First-principles data

Within Boltzmann equation in PET-MAD, on a structure that the potential relaxed and DFT didn't, spinel MgRh2O4 (temperature: 300) is found to have a wave-like tunneling fraction of κ_L at room temperature from the Boltzmann transport equation with a machine learning potential of 1 %, a MLIP-BTE ratio of four-phonon to total scattering for heat-conducting modes at room temperature of 5 % and a phonon MFP at 50% of cumulative κ_L at room temperature from the Boltzmann transport equation with an MLIP of 173.1 nm. Within r²SCAN, KRhBi (P4/nmm, no. 129) is found to have a current spin polarization P (majority minus minority) of 0.0 %, a lowest Drude plasma frequency in any crystal direction of 1.32 eV, a largest principal plasma frequency of 2.94 eV, a resistivity–mean free path product of 29.5 10⁻¹⁶ Ω m², a ρλ figure of merit along the optimum axis of 22.1 10⁻¹⁶ Ω m² and a (ρλ)_max (worst axis) of 89.8 10⁻¹⁶ Ω m². Within HSE, calcite-type InBO3 is found to have a calculated smallest direct gap of 5.21 eV, a mass per unit volume of 5.50 g/cm3 and a signed distance to the hull of all other phases (positive above) of -86 meV/atom. Within GGA-PBEsol, NaZr2CO2 (P-3m1) is found to have a magnetic moment per atom of 0.00 μB/atom. Within r²SCAN, Na2BaHgSb2 (P3m1, no. 156) (element: Hg) is found to have an E_bind (least tightly bound Hg atom) of 1.22 eV, a V(pristine) − V(with one vacancy) for the most weakly bound Hg atom of -1.5 Å³ and a change in total magnetic moment of the cell on removing one Hg atom of 0.00 μ_B. Sr2GaSn (Pmc21, no. 26) was studied in r²SCAN, where its E_f equals -0.65 eV per atom. Within r²SCAN, TmCuO3 (R3c, no. 161) (remark: 4f moments left out) is found to have a maximum on-site magnetic moment of 0.79 μ_B, a spontaneous magnetization of 0.00 T and an energy of the lowest non-ferromagnetic order relative to the ferromagnetic state of -152 meV per magnetic atom. Within anisotropic Eliashberg theory in r2SCAN, LaCuCd (P-62m) is found to have a Tc within anisotropic Migdal-Eliashberg theory at the r2SCAN level of 2.8 K. LuHgSeI (Cmcm) (gap: HSE06, wavelength: 589, thickness: 500) was studied in r2SCAN+D4, where its calculated Kane energy at the minimum direct band gap equals 0.00 eV. Within r2SCAN+rVV10, Al2O2(C4O4) (C2/m) is found to have an E_f of -1.54 eV per atom. Within r2SCAN+rVV10, K2Ga2As2O7 (P-3m1) is found to have an E_f of -1.87 eV per atom. Hg3Ga2Te5Br2 (C2, no. 5) was studied in r2SCAN+rVV10, where its magnetic moment per atom equals 0.00 μB/atom.